Compound & System & Method & Remark & Result \\
\hline
rutile TiO2 with 2 La for Ti and 1 O vacancy in 8 formula units & lowest arrangement found, (110) film at +2% biaxial strain, space group P1 & r2SCAN+rVV10 & not checked against measurements; the rutile cell is partly reconstructed; for one orientation of the dopants & share of O in the valence band edge 0.96; share of Ti in the conduction band edge 0.89; share of O in the conduction band edge 0.10 \\
TiO2 (anatase, 12 f.u.) with 2 of the Ti sites occupied by B and 1 of the O sites vacant & space group P1, fully optimized lattice, most stable atomic arrangement found & r2SCAN+rVV10 & not checked against measurements & share of O in the valence band edge 0.95; share of Ti in the valence band edge 0.05; share of Ti in the conduction band edge 0.93; share of O in the conduction band edge 0.06 \\
Sc/Ta co-substituted anatase TiO2 with 1 Sc and 1 Ta on the Ti sublattice per 8 f.u. & lowest-energy configuration in the search, zero-stress geometry, symmetry P-42m & r2SCAN+rVV10 & not checked against measurements & share of O in the valence band edge 0.97; share of Ti in the conduction band edge 0.98 \\
TiO2 (anatase, 12 f.u.) with 2 of the Ti sites occupied by Al and 1 of the O sites vacant & lowest-energy configuration in the search, zero-stress geometry, symmetry C2/m & r2SCAN+rVV10 & not checked against measurements & share of O in the valence band edge 0.96; share of Ti in the conduction band edge 0.94; share of O in the conduction band edge 0.06 \\
TiO2/ZrO2 superlattice (rutile phase, (001) stacking) & 7 and 1 cation planes in turn, stress-free, space group Pmna & r2SCAN+rVV10 & not checked against measurements & share of O in the valence band edge 0.97; share of Ti in the conduction band edge 0.95 \\
rutile TiO2 & (110) film clamped to the lattice of RuO2, space group Cmm2 & r2SCAN+rVV10 & not checked against measurements & share of O in the valence band edge 1; share of Ti in the conduction band edge 0.95; share of O in the conduction band edge 0.05 \\
rutile TiO2 with 2 Ti replaced by Y and 1 oxygen vacancy in a supercell of 8 formula units & most stable of the arrangements considered, (001) epilayer, +2% equibiaxial strain, symmetry Imm2 & r2SCAN+rVV10 & not checked against measurements & share of O in the valence band edge 0.99; share of Ti in the conduction band edge 0.93; share of O in the conduction band edge 0.05 \\
rutile-structured TiO2 with Ti-site Zr substitution (1 in 8 f.u.) & (001) layer biaxially strained by 0%, C2/m space group & r2SCAN+rVV10 & not checked against measurements & share of O in the valence band edge 0.98; share of Ti in the conduction band edge 0.95 \\
(Ga, H) co-doped rutile TiO2 (2 Ti-site Ga and 2 interstitial H in 8 f.u.) & space group P1, fully optimized lattice, most stable atomic arrangement found & r2SCAN+rVV10 & not checked against measurements & share of O in the valence band edge 0.97; share of Ti in the conduction band edge 0.90; share of O in the conduction band edge 0.07 \\
periodic (111) heterostructure of alternating SrTiO3 and CaHfO3 perovskite layers & Pc phase at zero stress, repeating sequence of 1 and 1 cation layers & r2SCAN+rVV10 & not checked against measurements & share of O in the valence band edge 0.94; share of Ti in the conduction band edge 0.77; share of Hf in the conduction band edge 0.15; share of O in the conduction band edge 0.06 \\
perovskite-type SrTiO3 in which tin replaces 1 of the titanium atoms in 8 formula units & stress-free, space group R3 & r2SCAN+rVV10 & not checked against measurements & share of O in the valence band edge 0.98; share of Ti in the conduction band edge 0.93 \\
perovskite SrHfO3 with 1 Al_Hf and 1 Nb_Hf substitutions in 8 formula units & lowest-energy configuration in the search, zero-stress geometry, symmetry P-1 & r2SCAN+rVV10 & not checked against measurements & share of O in the valence band edge 0.96; share of Nb in the conduction band edge 0.61; share of Hf in the conduction band edge 0.22; share of O in the conduction band edge 0.14 \\
perovskite polymorph of KNbO3 & (001) film at +1% biaxial strain, space group Amm2 & r2SCAN+rVV10 & not checked against measurements & share of O in the valence band edge 1; share of Nb in the conduction band edge 0.87; share of O in the conduction band edge 0.11 \\
TiO2/SnO2 superlattice (rutile phase, (100) stacking) & 1 and 1 cation planes in turn, stress-free, space group Cmm2 & r2SCAN+rVV10 & not checked against measurements & share of O in the valence band edge 1; share of Ti in the conduction band edge 0.73; share of Sn in the conduction band edge 0.14; share of O in the conduction band edge 0.13 \\
rutile modification of TiO2 & P42/mnm film, (001) orientation, in-plane lattice interpolated 50% from unstrained toward RhO2 & r2SCAN+rVV10 & not checked against measurements & share of O in the valence band edge 0.98; share of Ti in the conduction band edge 0.97 \\
(La, Li) co-doped rutile TiO2 (2 Ti-site La and 2 interstitial Li in 8 f.u.) & lowest arrangement found, stress-free, space group Ima2 & r2SCAN+rVV10 & not checked against measurements & share of O in the valence band edge 0.98; share of Ti in the conduction band edge 0.93; share of O in the conduction band edge 0.05 \\
a (111) superlattice of rock-salt MgO and BeO & 2 and 1 cation planes in turn, stress-free, space group Pc & r2SCAN+rVV10 & not checked against measurements; the rock-salt cell is probably only metastable; the rock-salt cell is far from its ideal form; functionals give different space groups & share of O in the valence band edge 0.97; share of O in the conduction band edge 0.53; share of Mg in the conduction band edge 0.33; share of Be in the conduction band edge 0.14 \\
TiO2 in the anatase structure & (101) layer biaxially strained by -3%, C2/m space group & r2SCAN+rVV10 & not checked against measurements & share of O in the valence band edge 0.97; share of Ti in the conduction band edge 0.97 \\
periodic (111) heterostructure of alternating SrTiO3 and LaAlO3 perovskite layers & 3/1 cation-layer sequence, zero stress, sp. gr. P1 & r2SCAN+rVV10 & not checked against measurements & share of O in the valence band edge 0.97; share of Ti in the conduction band edge 0.89; share of O in the conduction band edge 0.07 \\
rutile-structured TiO2 with Ti-site Hf substitution (1 in 8 f.u.) & (110) layer biaxially strained by -2%, C2/m space group & r2SCAN+rVV10 & not checked against measurements; for one orientation of the dopants & share of O in the valence band edge 0.97; share of Ti in the conduction band edge 0.91; share of O in the conduction band edge 0.07 \\
rutile TiO2 with 1 Ti replaced by Mg and 2 by Ta in a supercell of 8 formula units & minimum-energy arrangement among those tried, cell and ions relaxed to zero stress, Imm2 & r2SCAN+rVV10 & not checked against measurements & share of O in the valence band edge 0.98; share of Ti in the conduction band edge 0.88; share of Ta in the conduction band edge 0.06; share of O in the conduction band edge 0.05 \\
CaO with the sodium chloride structure & stress-free, space group Fm-3m & r2SCAN+rVV10 & not checked against measurements & share of O in the valence band edge 0.99; share of Ca in the conduction band edge 0.98 \\
rutile TiO2 with 1 Ti replaced by Mg and 1 oxygen vacancy in a supercell of 8 formula units & coherent epitaxial (101) film on MoO2, most stable of the arrangements tested, P1 structure & r2SCAN+rVV10 & not checked against measurements; for one orientation of the dopants & share of O in the valence band edge 0.95; share of Ti in the valence band edge 0.05; share of Ti in the conduction band edge 0.95; share of O in the conduction band edge 0.05 \\
SrHfO3 perovskite (1 Ga replacing Hf, 1 H interstitial, 8-f.u. cell) & space group P1, fully optimized lattice, most stable atomic arrangement found & r2SCAN+rVV10 & not checked against measurements & share of O in the valence band edge 0.94; share of Hf in the conduction band edge 0.84; share of Sr in the conduction band edge 0.10; share of O in the conduction band edge 0.07 \\
TiO2 in the anatase structure & I41/amd film, (001) orientation, in-plane lattice interpolated 50% from unstrained toward SrVO3 & r2SCAN+rVV10 & not checked against measurements & share of O in the valence band edge 0.97; share of Ti in the conduction band edge 0.98 \\
rutile TiO2 with 1 Al for Ti and 1 interstitial H in 8 formula units & lowest arrangement found, (110) film at +2% biaxial strain, space group P1 & r2SCAN+rVV10 & not checked against measurements & share of O in the valence band edge 0.98; share of Ti in the conduction band edge 0.95; share of O in the conduction band edge 0.05 \\
anatase TiO2 with 2 Si for Ti in 8 formula units & one quasi-random cell, stress-free, space group C2/m & r2SCAN+rVV10 & not checked against measurements & share of O in the valence band edge 0.97; share of Ti in the conduction band edge 0.98 \\
(N, H) co-doped rutile TiO2 (1 O-site N and 1 interstitial H in 8 f.u.) & lowest in energy of the arrangements tried, relaxed to σij = 0, Cm space group & r2SCAN+rVV10 & not checked against measurements & share of O in the valence band edge 0.85; share of N in the valence band edge 0.10; share of Ti in the conduction band edge 0.96 \\
rutile TiO2 with 2 Ti replaced by Ga and 1 oxygen vacancy in a supercell of 8 formula units & coherent epitaxial (110) film on SnO2, most stable of the arrangements tested, P1 structure & r2SCAN+rVV10 & not checked against measurements; for one orientation of the dopants & share of O in the valence band edge 0.98; share of Ti in the conduction band edge 0.90; share of O in the conduction band edge 0.07 \\
TiO2/GeO2 superlattice (rutile phase, (100) stacking) & 2 and 1 cation planes in turn, stress-free, space group Pnnm & r2SCAN+rVV10 & not checked against measurements & share of O in the valence band edge 0.98; share of Ti in the conduction band edge 0.84; share of Ge in the conduction band edge 0.08; share of O in the conduction band edge 0.08 \\
TiO2/SiO2 superlattice (rutile phase, (001) stacking) & 3 and 1 cation planes in turn, stress-free, space group Amm2 & r2SCAN+rVV10 & not checked against measurements & share of O in the valence band edge 0.99; share of Ti in the conduction band edge 0.87; share of O in the conduction band edge 0.10 \\
perovskite-type SrTiO3 in which hafnium replaces 1 of the titanium atoms in 4 formula units & (110) epilayer with -2% biaxial strain, sp. gr. P1 & r2SCAN+rVV10 & not checked against measurements; for one orientation of the dopants & share of O in the valence band edge 0.96; share of Ti in the conduction band edge 0.90; share of O in the conduction band edge 0.07 \\